{"compound": "rutile tin dioxide", "system": "Ga on the Sn site, charge -1, atom: Sn with 6 O at 2.05 to 2.09 Å, 3.1 Å from the defect", "method": "DFT-r2SCAN", "ground-state Bader charge of Sn [e]": 2.57, "change in Sn Bader charge relative to the perfect crystal [e]": -0.01}
{"compound": "H interstitial in amorphous InGaZnO4 (cooling rate 3 K/ps)", "method": "DFT-r2SCAN", "remark": "a learned potential made the glass; not checked against measurements; the RPA puts such levels lower in energy; some of its traps are shallow in r2SCAN, and may ionise in a larger cell", "sample-to-sample standard deviation of the +1/-1 charge-state transition level, between the ground-state sites of each charge [eV]": 0.11}
{"compound": "β-silicon nitride", "system": "Li at an interstitial site", "method": "r2SCAN with HSE06 band edges", "remark": "a lower state may be missing; a further charge may be stable", "max. stable charge state q [e]": 1, "minimum stable charge q_min [e]": 0.00}
{"compound": "gas-phase reaction AsCl2(OMe) → AsCl2 + OMe", "method": "CCSD(T)//PBE0-D3(BJ)", "remark": "not checked against measurements", "BDE at 298 K [kJ/mol]": 312.3}
{"compound": "amorphous HfO2 surface bearing 6.7 OH groups per nm²", "system": "HfI4 adsorbed on a full inhibitor layer of ethanol (bound by EtOH + OH* → C2H5O* + H2O; 5.9 per nm²), less one molecule per cell,, 1.19 nm² cell, gas at 10 Pa", "method": "transition-state theory on rev-vdW-DF2//r2SCAN+rVV10", "remark": "not checked against measurements; one patch of a glass that a learned potential made; with estimated vibrations", "log10(θ) at adsorption-desorption equilibrium for the intact molecule, 250 °C, reactions ignored": -8.4}
{"compound": "diamond cubic Si", "space_group": "Fd-3m", "system": "Cd on Si's site, charge 0, spin 1, about C3v symmetry, nucleus: Cd with 4 Si at 2.47 to 2.58 Å, part of the defect, 2.57 Å from the atom with the most spin", "method": "PBEsol on HSE06 geometries", "remark": "the ground state is unsure", "spin density integrated over the atom's Voronoi cell [electrons]": 0.189}
{"compound": "α-quartz SiO2", "space_group": "P3221", "system": "vacancy of Si, net spin 1 μB at charge -1 and 0 μB at charge -2, in a metastable form at charge -1", "method": "DFT-HSE06", "remark": "one charge is never the lowest (negative U)", "(2-/-) charge transition level above the VBM [eV]": 3.92, "(2-/-) charge transition level below the CBM [eV]": 3.90}
{"compound": "isolated Mg⁰–Sn⁰ atom pair", "system": "lowest electronic state found, relative to the separate atoms", "method": "scalar-relativistic CCSD(T)", "remark": "not checked against measurements; less sure, as one determinant describes the pair poorly", "interatomic potential at 0.8 Å [eV]": 264.3}